First-principles data

P-doped amorphous SiO2 (PSG) with eight Si atoms for every P atom (simulation cell Si32P4O74), one CO2 molecule, single-cell bottleneck in a ring containing 12 silicon and 12 oxygen atoms, center-to-nearest-atom distance 2.03 Å in the pristine glass, closest approach 2.42 Å between C and O
functional: r2SCAN on r2SCAN+rVV10 geometries
remark: not checked against measurements; the glass is a bond-switching model
ETS − E_gas for permeation (TS: highest point of the easiest path through the glass, gas: free-gas reference state): 0.85 eV
diffusion energy barrier ΔE_diff (top of the easiest pathway through the glass, with the lowest-energy site as zero): 1.02 eV

Mg3Hg in R32, r2SCAN structure
functional: r2SCAN+SOC + Boltzmann transport with a constant mean free path
remark: not checked against measurements
three-axis-averaged transverse orbital Δρ/ρ(0) at Bℓ = 100 T nm (ℓ the mean free path): 8.6 %
three-axis-averaged transverse orbital Δρ/ρ(0) at Bℓ = 1000 T nm (ℓ the mean free path): 150 %
orbital LMR at B × MFP = 100 T nm (mean of three axes): 4.5 %
orbital LMR at B × MFP = 1000 T nm (mean of three axes): 56 %

O vacancy in a-Ga2O3, mean across sites
functional: HSE06 (relaxed in HSE06)
remark: a learned potential made the glass; not checked against measurements; the RPA puts such levels lower in energy
Ec − ε(2+/0): 0.61 eV
+2/0 defect level depth below the conduction band edge (positive = below EC), after any hop to a lower-energy site in each charge state: 0.40 eV
EC − ε(+2/0), both charge states at one site: 0.78 eV

amorphous indium gallium zinc oxide with an atomic ratio of In:Ga:Zn = 3:1:2, nearest metal to an H on metal at an O vacancy holding one H (charge +1)
functional: HSE06 ΔSCF on r2SCAN geometries
remark: not checked against measurements; a learned potential made the glass; without the cell's charged background, about 0.2 eV higher per unit of positive charge; some sites aren't minima in HSE06; some sites include a lasting rearrangement of the glass
avg. ΔBE(In 3d) (9 In sites, vs. mean In BE of the defect-free film): 0.15 eV
minimum In 3d core-level binding-energy shift over 9 In sites (relative to the In mean in the defect-free film): -0.20 eV
In 3d core-level binding energy shift relative to the In average in the defect-free film (maximum over 9 sites where the atom is In): 0.48 eV
chemical shift of the In 3d binding energy with respect to its average in the defect-free film, averaged over the 6 In atoms bound to 4 O and 1 H: 0.16 eV
chemical shift of the In 3d binding energy with respect to its average in the defect-free film, averaged over the 3 In atoms bound to 5 O and 1 H: 0.14 eV

β-Si3N4(0001) surface terminated with 6.0 NH2 and 6.0 NH per nm², band of the rock of CH3 bonded to Si (2 modes per cell) at the reacting site after the step N-H* + SiMe2(NMe2)2 → N-SiMe(NMe2)2* + CH4, A_cell = 1.5 nm²
functional: r2SCAN+rVV10
remark: the product may have lower forms
band composition (share of the assigned motion): 57 %

the gas-phase dissociation GeMe(OMe)2 → GeMe(OMe) + OCH3
functional: B2GP-PLYP-D3(BJ)//ωB97X-D3(BJ)
remark: not checked against measurements
bond dissociation energy at 0 K: 2.18 eV

gaseous SeOF3, name: trifluorooxoselenium
functional: ωB97X-D3(BJ)
maximum bond angle θ(F-Se-O): 108 degrees

dissociation of gas-phase IrH2Cl2⁺ into IrH2Cl⁺ and Cl
functional: ωB97M-V//ωB97X-D3(BJ)
remark: not checked against measurements
0 K dissociation energy: 3.04 eV

Langmuir-Hinshelwood step hfac* + CH3OH* → Hhfac* + CH3O* on Rh(211), Hhfac: hexafluoroacetylacetone (enol), hfac: hexafluoroacetylacetonate
functional: r2SCAN+rVV10//rev-vdW-DF2
remark: not checked against measurements; the slab's lower magnetic state isn't used
reaction energy E_rxn, non-interacting separate adsorbates: -0.34 eV

gas-phase dissociative electron attachment e⁻ + SnH2(OMe2) → SnH(OMe2) + H⁻
functional: B2GP-PLYP-D3(BJ)//ωB97X-D3(BJ)
remark: not checked against measurements
thermodynamic threshold (T = 0 K): 2.15 eV

a-Al2O3 slab with 7.2 surface OH per nm², MoCl5 adsorbed on a full inhibitor layer of methanesulfonic acid (bound by MeSO3H + OH* → CH3SO3* + H2O; 3.6 per nm²), less one molecule per cell,, slab cell with a surface area of 1.11 nm²
functional: r2SCAN+rVV10
remark: not checked against measurements; includes a rearrangement of the surface; one patch of a glass that a learned potential made; the adsorbed precursor has a lower state, perhaps behind a barrier; the slab has a lower form
molecular adsorption energy (negative if bound): -1.13 eV

capture of a free electron by vapor-phase Si(SiCl3)Cl with dissociation to SiCl⁻ + SiCl3
functional: r2SCAN-D4//ωB97X-D3(BJ)
remark: not checked against measurements
thermodynamic threshold (T = 0 K): 0.98 eV

AlI2 adsorbed on the Al-terminated RuAl(100) surface
functional: RPBE//rev-vdW-DF2
remark: the same calculation in rev-vdW-DF2 missed its lab check
ΔEf (vs. Al(s), HI(g), H2(g)): -2.59 eV

GaMe3 adsorbed on bare α-quartz SiO2(0001), closed by siloxane bridges, molecularly adsorbed at 0.70 per nm²
functional: rev-vdW-DF2//r2SCAN+rVV10
remark: not checked against measurements
E_ads (negative for stable adsorption): -0.41 eV

SiF2 on the Si/Ti-terminated (0001) surface of Ti5Si3
functional: optB88-vdW//rev-vdW-DF2
remark: the same calculation in rev-vdW-DF2 missed its lab check; the program warned about an electronic state
adsorption energy (negative values indicate binding): -2.66 eV
ΔEf (vs. HF(g), SiH4(g), H2(g)): -3.85 eV

molybdenum in Im-3m, cubic, hafnium replacing molybdenum at the pure screw (1/2)⟨111⟩ dislocation, Burgers vector b = 1/2⟨111⟩, ξ = ⟨111⟩, linear defect density of 1 per 8.1 Å
functional: RPBE on PBEsol geometries
remark: the same calculation in r2SCAN missed its lab check in other metals
binding energy to the dislocation (positive = attractive): 0.09 eV

gas-phase reaction SiCl3(CH2CH2CH3) + SiF(OSiH3)3 → SiFCl2(CH2CH2CH3) + SiCl(OSiH3)3, second reactant: a molecular model of a fluoride; surface modeled: silica
functional: ωB97X-D3(BJ)
distance between the Si and Cl atoms of the reacting bond in the first reactant: 2.04 Å
BO_Mayer(Si–Cl) of the reacting bond in reactant 1: 1.20
Hirshfeld charge of Si in the first reactant: 0.36 e
Si–F bond length (reacting bond, second reactant): 1.58 Å
Mayer bond order (MBO) of the reactive Si–F bond in the second reactant: 1.22
Hirshfeld charge of the reacting Si atom in the second reactant: 0.63 e

cleavage of SiH3SiH2SiH2* into SiH3SiH2* and SiH2* on MnP-type RhSi(011) terminated by Si (axis convention b < a < c)
functional: rev-vdW-DF2
remark: the saddle has no imaginary mode on a rigid slab
Si–Si distance at the transition state (breaking bond): 3.53 Å
q_ads(TS), net Bader charge: 0.48 e
ZPE(TS) − ZPE(reactant state): -0.02 eV

N on O's site in amorphous In-Ga-Zn oxide (In:Ga:Zn = 1:1:2), at an O site originally bonded to Ga at 1.84 Å, Ga at 1.88 Å, Zn at 1.97 Å
functional: HISS
remark: a learned potential made the glass; not checked against measurements, and a related check on crystals missed; one site in one model
O-vacancy filling reaction energy vs. ½N2 (q_empty = 0, q_filled = -1, EF at CBM, favorable below zero): -0.94 eV
O-vacancy filling reaction energy vs. ½N2 (q_empty = +2, q_filled = -1, EF at CBM, favorable below zero): -0.73 eV

InSe monolayer, free-standing, with one top-side Se point vacancy and one Fe atom, adsorption site on approach from below
functional: r2SCAN+rVV10
Bader partial charge of iron: 0.64 e
μ_Fe (Hirshfeld): 2.98 μB
M_tot: 4 μB
nearest-neighbour Fe–Se distance: 2.33 Å
nearest-neighbour Fe–In distance: 2.60 Å

O atom elimination from NbOBr upon gas-phase electron capture to leave the NbBr⁻ anion
functional: B2GP-PLYP-D3(BJ)//ωB97X-D3(BJ)
remark: not checked against measurements; a ground state's spin is unsure
thermodynamic threshold (T = 0 K): 6.66 eV

otherwise H-covered 4H-SiC(000-1) with bilayer steps, reaction SiCl2(g) + CH3* → CH2(SiHCl2)* (insertion in a surface bond) at a surface Si atom at a step's edge, a neighbouring Si bears H, 2.62 nm² cell
functional: r2SCAN+rVV10
remark: not checked against measurements
activation barrier relative to the adsorbed state: 2.04 eV
transition-state energy relative to the separated reactants: 1.33 eV
ΔE‡_rev: 3.29 eV
max(Ej − Ei) over all states i and later states j of the reaction path: 2.04 eV

P-doped Si3Ge (P-4m2, 0.694% of Si sites substituted, 2.5×10²⁰ cm⁻³), ordered alloy, periodic array of neutral dopants, site beside 4 Si, at the undoped r2SCAN lattice, site symmetry -42m, no spin-orbit coupling
functional: TASK on r2SCAN geometries
remark: not checked against measurements; another form is close in energy, and other methods may prefer it
n/ND: 1

isolated neutral Kr–Mo atom pair, zero of energy at infinitely separated atoms, lowest electronic state obtained
functional: scalar-relativistic LDA
remark: not checked against measurements
interaction potential at an internuclear distance of 0.7 Å: 731.3 eV
interaction potential at an internuclear distance of 0.8 Å: 459.3 eV
interaction potential at an internuclear distance of 0.9 Å: 295.4 eV
interaction potential at an internuclear distance of 1 Å: 191.4 eV
interaction potential at an internuclear distance of 1.1 Å: 125.3 eV
interaction potential at an internuclear distance of 1.2 Å: 82.33 eV

bare W(110), reaction Hf(OiPr)4 → C12H27HfO4* + H* (by C-H scission; Hf(OiPr)4 = tetraisopropoxohafnium), 1.48 nm² cell
functional: optB88-vdW//r2SCAN+rVV10
remark: not checked against measurements
reaction energy before product desorption, relative to the separated reactants: -4.00 eV

isolated neutral Pd–Tl atom pair, Φ = V/VC, with VC the bare-nucleus Coulomb repulsion, lowest electronic state found
functional: scalar-relativistic r2SCAN
remark: not checked against measurements; lacks spin-orbit coupling, which matters here
screening function φ(1.1 Å): 0.00408
screening function φ(1.2 Å): 0.00290
screening function φ(1.3 Å): 0.00206
screening function φ(1.4 Å): 0.00144
screening function φ(1.5 Å): 0.000976
screening function φ(1.6 Å): 0.000641

reaction TaI* + H* → Ta* + HI* on Si-terminated TaSi2(10-12)
functional: rev-vdW-DF2
remark: this method puts whole depositions too far uphill
reaction energy E_rxn, non-interacting separate adsorbates: 2.66 eV

Si2N2O in Cmc21, Cu on Si's site, charge +1, spin 2, about C1 symmetry, nucleus: O with 1 Si at 1.61 Å and 1 Cu at 1.78 Å, 1.78 Å from the atom with the most spin
functional: DD-PBE0 on HSE06 geometries
remark: the sign means little, as η is near 1
oxygen-17 quadrupole coupling constant (QCC): -3.10 MHz

beryllia in P63mc, hexagonal, (11-20) inversion domain boundary with the IDB* structure
functional: PBEsol on r2SCAN geometries
remark: not checked against measurements
planar fault energy: 255 mJ/m²

amorphous In-Zn oxide (In:Zn = 1:3), Zn atom (bonded to 4 O; 3.64 Å from the defect) at an O vacancy (charge 0; the missing O was bonded to 1 In and 3 Zn; nearest metals Zn at 1.4 Å, Zn at 1.8 Å, In at 2.0 Å, Zn at 2.5 Å and Zn at 3.1 Å)
functional: LAK on r2SCAN geometries
remark: such values missed their lab check; a learned potential made the glass; the structure isn't a minimum in HSE06
zinc-67 quadrupolar coupling C_Q: 24.6 MHz

hydrogenated amorphous silicon carbonitride (SiCN:H) with 39% H (modelled as Si36N22C28H54), reaction Si-C + H2O → Si-OH + H-C of one molecule with one Si-C bond, at one 1.92 Å bond picked for a low transition state, with the attacked Si bonded to 2 N and 2 C, and the leaving C to 1 H and 3 Si at angles of 93°, 102° and 146° to the bond
functional: r2SCAN+rVV10
remark: barely checked against measurements; the glass is a bond-switching model; probably about 0.2 eV too low, to judge by coupled cluster on molecules
TS energy (relative to the isolated molecule and bare glass): 0.51 eV
activation energy relative to the molecule's lowest-energy state next to the bond: 0.93 eV

bare GaN(10-10), surface Ga atom (bonded to 3 N, and to Cl of the adsorbate; 0.1 Å below the adsorbate-free surface's top heavy atom) beside reacted SiH2Cl2 (split into ClH2Si (on Ga and N) and Cl (on Ga)), coverage 1.01 per nm²
functional: r2SCAN+rVV10
remark: other products may be lower
d_min(Ga–N): 1.82 Å
maximum bond distance r_max(Ga–N): 1.93 Å
surface–adsorbate Ga–Cl bond length: 2.39 Å